{"compound": "Mn2Fe3Ge", "space_group": "P63/mmc", "method": "DFT (r2SCAN)", "mass density [g/cm^3]": 7.32, "E_compound − E_competing phases [meV atom⁻¹]": 77, "cohesion energy [eV atom⁻¹]": 4.08, "electronic DOS g(E_F) [per eV per atom]": 0.51}
{"compound": "RhSbO4", "space_group": "I4_1md", "method": "r2SCAN+U", "mass density [g/cm^3]": 7.15, "E_compound − E_competing phases [meV atom⁻¹]": -43}
{"compound": "Pd5SnSe2", "space_group": "I4/mmm", "method": "DFT (r2SCAN)", "mass density [g/cm^3]": 8.97, "E_compound − E_competing phases [meV atom⁻¹]": 29, "cohesion energy [eV atom⁻¹]": 4.02, "electronic DOS g(E_F) [per eV per atom]": 0.40}
{"compound": "AsS2", "space_group": "P2_1", "method": "r2SCAN+rVV10", "mass density [g/cm^3]": 3.39, "E_compound − E_competing phases [meV atom⁻¹]": 18, "cohesion energy [eV atom⁻¹]": 3.20}
{"compound": "AcPd2Sn2", "space_group": "Fddd", "method": "DFT (r2SCAN)", "mass density [g/cm^3]": 9.16, "E_compound − E_competing phases [meV atom⁻¹]": 66, "cohesion energy [eV atom⁻¹]": 4.45, "electronic DOS g(E_F) [per eV per atom]": 0.52}
{"compound": "pretulite (ScPO4)", "method": "r2SCAN+rVV10", "mass density [g/cm^3]": 3.72, "E_compound − E_competing phases [meV atom⁻¹]": -175, "cohesion energy [eV atom⁻¹]": 6.42, "expt.": "density 3.7 g/cm³ (tetragonal)"}
{"compound": "B11 TiAu", "method": "DFT (PBEsol)", "mass density [g/cm^3]": 12.37, "E_compound − E_competing phases [meV atom⁻¹]": -10, "electronic DOS g(E_F) [per eV per atom]": 0.51}
{"compound": "Zr3TiN4", "space_group": "Pm-3m", "method": "DFT (r2SCAN)", "mass density [g/cm^3]": 6.80, "E_compound − E_competing phases [meV atom⁻¹]": 62, "cohesion energy [eV atom⁻¹]": 6.99, "electronic DOS g(E_F) [per eV per atom]": 0.39}
{"compound": "AgInTeSe", "space_group": "I2_12_12_1", "method": "r2SCAN+rVV10", "mass density [g/cm^3]": 5.86, "E_compound − E_competing phases [meV atom⁻¹]": 11, "cohesion energy [eV atom⁻¹]": 3.16}
{"compound": "ZnSnAsP", "space_group": "I2_12_12_1", "method": "DFT (r2SCAN)", "mass density [g/cm^3]": 5.04, "E_compound − E_competing phases [meV atom⁻¹]": 5}
{"compound": "margarosanite (Ca2PbSi3O9)", "method": "DFT (r2SCAN)", "mass density [g/cm^3]": 4.35, "E_compound − E_competing phases [meV atom⁻¹]": -4, "cohesion energy [eV atom⁻¹]": 6.08, "expt.": "density 4.31 g/cm³ (margarosanite)"}
{"compound": "Ba(N3)2", "space_group": "P2_1/m", "method": "r2SCAN+rVV10", "mass density [g/cm^3]": 3.31, "E_compound − E_competing phases [meV atom⁻¹]": 59, "cohesion energy [eV atom⁻¹]": 4.72, "expt.": "density 3.22 g/cm³"}
{"compound": "ZnBeO2", "space_group": "I-42d", "method": "vdW-DF3-opt2", "mass density [g/cm^3]": 4.86, "E_compound − E_competing phases [meV atom⁻¹]": 39}
{"compound": "LuZr2N3", "space_group": "P-3m1", "method": "DFT (r2SCAN)", "mass density [g/cm^3]": 8.93, "E_compound − E_competing phases [meV atom⁻¹]": 3, "cohesion energy [eV atom⁻¹]": 7.01, "electronic DOS g(E_F) [per eV per atom]": 0.25}
{"compound": "CsNdO2", "space_group": "P6_3/mmc", "method": "DFT (r2SCAN)", "mass density [g/cm^3]": 6.34, "E_compound − E_competing phases [meV atom⁻¹]": -66, "expt.": "CsNdO2 (β-RbScO2 type, P-6m2): density 6.28 g/cm³ (powder)"}
{"compound": "Tm6Ni2Pb", "space_group": "Immm", "method": "DFT (r2SCAN)", "mass density [g/cm^3]": 10.16, "electronic DOS g(E_F) [per eV per atom]": 0.67}